Computed values

aqueous-phase Si–N bond breaking by H3PO4 in silicon nitride modeled by the Si(NH2)3-NHSiF3 cluster, 3 additional explicit water molecules, 1 M etchant, associative mechanism; r2SCAN-D4/SMD//B3LYP-D4 (remark: this method missed its lab check; the change with temperature is unreliable; probably overstates the barrier, as another protonated group would leave first; ωB97M-V's Si-N barriers are far below those from measured etch rates); log10(k_Eyring/s⁻¹) per bond at 80 °C with 1 mol/L etchant: -4.2; log10(k_Eyring/s⁻¹) per bond at 160 °C with 1 mol/L etchant: -1.2
aqueous Ga–As oxidation reaction between H2O2 and the Ga(OH)2(H2O)–AsH2 molecular cluster model of GaAs, 1 mol L⁻¹ etchant, stepwise oxidation mechanism, no extra explicit waters; DLPNO-CCSD(T)/CBS//B3LYP-D4 plus ωB97M-V/SMD solvation (remark: this method missed its lab check; the change with temperature is unreliable; B3LYP-D4 and ωB97M-V disagree, so the saddle may be misplaced; the metal has fewer neighbors than in many solids, so may react far more easily than its film; the metal may hold too few waters; ωB97M-V's barriers on metals are below measured ones); log10(k_Eyring/s⁻¹) per bond at 80 °C with 1 mol/L etchant: -6.4
HF attack on a SiF3-OGe(OH)3 cluster representing oxidized SiGe with Si–O bond rupture in aqueous medium, 3 additional explicit water molecules, 1 M etchant, associative mechanism; PBE0-D3(BJ)/SMD//B3LYP-D4 (remark: this method missed its lab check; the change with temperature is unreliable); log10(k_Eyring/s⁻¹) per bond at 80 °C with 1 mol/L etchant: 6.5
Si(OH)2-Si bond cleavage on model Si(100) (edge of a Si10 cage, H caps, etchant: HF2⁻, solvent: water), 3 additional explicit water molecules, 1 M etchant, associative mechanism; LC-ωPBE-D3(BJ)/SMD//B3LYP-D4 (remark: this method missed its lab check; the change with temperature is unreliable); log10(k_Eyring/s⁻¹) per bond at 80 °C with 1 mol/L etchant: 2.3
aqueous cleavage of the Si-H bond of Si(OH)-H on an edge of a ten-atom cage cut from silicon and capped with H, as on a (100) face (a cluster model of silicon) by HF, 3 additional explicit water molecules, 1 M etchant, associative mechanism; r2SCAN-D4/SMD//B3LYP-D4 (remark: this method missed its lab check; the change with temperature is unreliable); log10(k_Eyring/s⁻¹) per bond at 80 °C with 1 mol/L etchant: 4.1
cleavage of the Ge–Si bond by aqueous HF2⁻ in the Ge(SiH3)(OH)2-SiH3 cluster model of SiGe, no further explicit waters, etchant at 1 mol/L, associative path; PBE0-D3(BJ)/SMD//B3LYP-D4 (remark: this method missed its lab check; the change with temperature is unreliable; with so few waters the separated reactants lie too high, so the etchant seems too reactive; ωB97M-V's barriers for Ge and SiGe are far above those from measured etch rates); log10(k_Eyring/s⁻¹) per bond at 80 °C with 1 mol/L etchant: -5.9
breaking of the Si-N bond by H2PO4⁻(aq) in SiN_x modeled as the cluster Si(NHSiH3)3-NH2, 3 additional explicit water molecules, 1 M etchant, associative mechanism; LC-ωPBE-D3(BJ)/SMD//B3LYP-D4 (remark: this method missed its lab check; the change with temperature is unreliable; ωB97M-V's Si-N barriers are far below those from measured etch rates); log10(k_Eyring/s⁻¹) per bond at 80 °C with 1 mol/L etchant: 6.0; log10(k_Eyring/s⁻¹) per bond at 160 °C with 1 mol/L etchant: 5.3
the aqueous cleavage of the Si-N bond of Si(OSiH3)(NH2)2-NHSiH3 (a cluster model of silicon oxynitride) by HF with H3O⁺, 3 further explicit waters, etchant at 1 mol/L, its parts already together, associative path; r2SCAN-D4/SMD//B3LYP-D4 (remark: this method missed its lab check; the change with temperature is unreliable; probably overstates the barrier, as another protonated group would leave first; ωB97M-V's Si-N barriers are far below those from measured etch rates); log10 of the pseudo-first-order Eyring rate constant per bond in s⁻¹ at 80 °C and 1 mol/L preassociated etchant: 9.5
HF attack on a GeH2(OH)-TeGeH3 cluster representing GeTe with Ge–Te bond rupture in aqueous medium, 3 additional explicit water molecules, 1 M etchant, associative mechanism; PBE0-D3(BJ)/SMD//B3LYP-D4 (remark: this method missed its lab check; the change with temperature is unreliable); log10(k_Eyring/s⁻¹) per bond at 80 °C with 1 mol/L etchant: 1.5
aqueous oxidation of the Si-Si bond of SiH2-SiH2 in the ring SiH2(SiH2)3 (a cluster model of amorphous silicon) by peracetic acid, stepwise oxidation mechanism, 3 additional explicit waters, etchant concentration 1 mol/L; PBE0-D3(BJ)/SMD//B3LYP-D4 (remark: this method missed its lab check; the change with temperature is unreliable); log10(k_Eyring/s⁻¹) per bond at 80 °C with 1 mol/L etchant: -0.5
wet-etch step in which aqueous OH⁻ breaks the Si-H bond of SiGe (modeled as the cluster Si(GeH3)2F-H), 3 additional explicit water molecules, 1 M etchant, associative mechanism; PBE0-D3(BJ)/SMD//B3LYP-D4 (remark: this method missed its lab check; the change with temperature is unreliable); log10(k_Eyring/s⁻¹) per bond at 80 °C with 1 mol/L etchant: 5.2
aqueous cleavage of the Si-Ge bond of Si(OSiH3)2(GeH3)-GeH3 (a cluster model of SiGe under its native oxide) by water, 3 additional explicit water molecules, pure water, direct pathway without an adduct; ωB97M-V/C-PCM//B3LYP-D4 (remark: this method missed its lab check; the change with temperature is unreliable; ωB97M-V's barriers for Ge and SiGe are far above those from measured etch rates); log10 of the reaction rate per bond in 1/s from the Eyring equation for pure water at 80 °C: -0.5; log10 of the reaction rate per bond in 1/s from the Eyring equation for pure water at 160 °C: 0.5
the aqueous cleavage of the Ge-Si bond of Ge(SiH3)(OH)2-SiH3 (a cluster model of SiGe) by HF2⁻ with NH4⁺, 3 further explicit waters, etchant at 1 mol/L, its parts already together, associative path; r2SCAN-D4/SMD//B3LYP-D4 (remark: this method missed its lab check; the change with temperature is unreliable; ωB97M-V's barriers for Ge and SiGe are far above those from measured etch rates); log10 of the pseudo-first-order Eyring rate constant per bond in s⁻¹ at 80 °C and 1 mol/L preassociated etchant: -7.6
HF attack on a Ga(OH)2(H2O)-PH2 cluster representing GaP with Ga–P bond rupture in aqueous medium, no further explicit waters, etchant at 1 mol/L, a path on which the metal first binds the new group; r2SCAN-D4/SMD//B3LYP-D4 (remark: this method missed its lab check; the change with temperature is unreliable; the metal has fewer neighbors than in many solids, so may react far more easily than its film; the metal may hold too few waters; ωB97M-V's barriers on metals are below measured ones); log10(k_Eyring/s⁻¹) per bond at 80 °C with 1 mol/L etchant: 3.5
the aqueous cleavage of the Si-Si bond of SiH3-SiH3 (a cluster model of silicon) by F⁻, 3 further explicit waters, etchant at 1 mol/L, associative path; DLPNO-CCSD(T)/CBS//B3LYP-D4 plus ωB97M-V/SMD solvation (remark: this method missed its lab check; the change with temperature is unreliable); log10(k_Eyring/s⁻¹) per bond at 80 °C with 1 mol/L etchant: -3.1
aqueous cleavage of the Si-O bond of SiF2-O in the ring SiF2O(SiH2O)3 (a cluster model of SiO2) by acid hydrolysis with H3O⁺, 3 additional explicit water molecules, 1 M etchant, associative mechanism; PBE0-D3(BJ)/SMD//B3LYP-D4 (remark: this method missed its lab check; the change with temperature is unreliable; probably too high, as the hydronium must stay beside the bond); log10(k_Eyring/s⁻¹) per bond at 80 °C with 1 mol/L etchant: -0.9; log10(k_Eyring/s⁻¹) per bond at 160 °C with 1 mol/L etchant: -0.5
the aqueous cleavage of the Si-N bond of Si(NH2)(OH)2-NHSiH3 (a cluster model of silicon nitride) by H3PO4, 3 further explicit waters, etchant at 1 mol/L, associative path; r2SCAN-D4/SMD//B3LYP-D4 (remark: this method missed its lab check; the change with temperature is unreliable; probably overstates the barrier, as another protonated group would leave first; ωB97M-V's Si-N barriers are far below those from measured etch rates); log10(k_Eyring/s⁻¹) per bond at 80 °C with 1 mol/L etchant: 9.1; log10(k_Eyring/s⁻¹) per bond at 160 °C with 1 mol/L etchant: 9.1
GeH2(SiH3)-H + H2O (aqueous Ge-H cleavage, SiGe cluster model), 3 additional explicit water molecules, pure water, direct pathway without an adduct; r2SCAN-D4/SMD//B3LYP-D4 (remark: this method missed its lab check; the change with temperature is unreliable; ωB97M-V's barriers for Ge and SiGe are far above those from measured etch rates); log10 of the reaction rate per bond in 1/s from the Eyring equation for pure water at 80 °C: -13.3; log10 of the reaction rate per bond in 1/s from the Eyring equation for pure water at 160 °C: -10.0
the aqueous cleavage of the Si-N bond of Si(NH2)3-NHBH2 (a cluster model of SiBN) by H3PO4, 3 further explicit waters, etchant at 1 mol/L, associative path; r2SCAN-D4/SMD//B3LYP-D4 (remark: this method missed its lab check; the change with temperature is unreliable; probably overstates the barrier, as another protonated group would leave first; ωB97M-V's Si-N barriers are far below those from measured etch rates); log10(k_Eyring/s⁻¹) per bond at 80 °C with 1 mol/L etchant: -1.2; log10(k_Eyring/s⁻¹) per bond at 160 °C with 1 mol/L etchant: 1.5
the aqueous cleavage of the Si-N bond of Si(NHSiH3)3-NH2 (a cluster model of silicon nitride) by acid hydrolysis with H3O⁺, 3 further explicit waters, etchant at 1 mol/L, associative path; r2SCAN-D4/SMD//B3LYP-D4 (remark: this method missed its lab check; the change with temperature is unreliable; ωB97M-V's Si-N barriers are far below those from measured etch rates); log10(k_Eyring/s⁻¹) per bond at 80 °C with 1 mol/L etchant: 8.0; log10(k_Eyring/s⁻¹) per bond at 160 °C with 1 mol/L etchant: 7.4
wet-etch reaction in which aqueous OH⁻ breaks the Si-Si bond of silicon modeled as a SiH2(OH)-SiH2OH cluster, 3 additional explicit water molecules, 1 M etchant, associative mechanism; PBE0-D3(BJ)/SMD//B3LYP-D4 (remark: this method missed its lab check; the change with temperature is unreliable); log10(k_Eyring/s⁻¹) per bond at 80 °C with 1 mol/L etchant: 4.5
HCl attack on an Al(OH)F(H2O)-OAl(OH)2(H2O) cluster representing Al2O3 with Al–O bond rupture in aqueous medium, 3 more waters included explicitly, 1 mol dm⁻³ etchant with its components already associated, metal first takes up the new ligand; LC-ωPBE-D3(BJ)/SMD//B3LYP-D4 (remark: this method missed its lab check; the change with temperature is unreliable; the metal has fewer neighbors than in many solids, so may react far more easily than its film; the metal may hold too few waters; ωB97M-V's barriers on metals are below measured ones; forms with a further bridge, which can be much lower, were left out); log10 of the pseudo-first-order Eyring rate constant per bond in s⁻¹ at 80 °C and 1 mol/L preassociated etchant: 2.3
aqueous reaction between the HF2⁻ anion and Si(OH)F2-CH2SiH3 (a cluster analogue of SiC or SiCO) that breaks the Si–C linkage, 3 additional explicit water molecules, 1 M etchant, associative mechanism; DLPNO-CCSD(T)/CBS//B3LYP-D4 plus ωB97M-V/SMD solvation (remark: this method missed its lab check; the change with temperature is unreliable; B3LYP-D4 and ωB97M-V disagree, so the saddle may be misplaced); log10(k_Eyring/s⁻¹) per bond at 80 °C with 1 mol/L etchant: -5.5
aqueous cleavage of the Si-Si bond of SiH(OH)-SiH2 in the ring SiH(OH)(SiH2)4 (a cluster model of amorphous silicon) by HF, 3 additional explicit water molecules, 1 M etchant, associative mechanism; LC-ωPBE-D3(BJ)/SMD//B3LYP-D4 (remark: this method missed its lab check; the change with temperature is unreliable); log10(k_Eyring/s⁻¹) per bond at 80 °C with 1 mol/L etchant: -1.5